PET-MAD-S 1.6 (machine-learned potential) run on Sn5Pb3Si2 (Cm) (remark: without LO-TO splitting) finished: highest-frequency Γ mode without LO–TO splitting = 317 1/cm
PET-OMAD-S (machine-learned potential) run on La-Ir-Sn compound LaIrSn3 (I4mm, No. 107) (remark: without LO-TO splitting) finished: highest-frequency Γ mode without LO–TO splitting = 223 1/cm